Computed values

Si(111), with one H on each top Si atom, etch step (*Si)SiHCl2 → *SiH + SiCl2(g) (SiCl2 leaving), 1.15 nm² cell; r2SCAN+rVV10; change in the cell's outward dipole (at the transition state, from the surface before the step): -0.09 e Å; Hirshfeld charge of the reacting H atom (at the transition state): -0.06 e; change in the cell's outward dipole (after the step, with any gaseous product gone, from the surface before the step): 0.16 e Å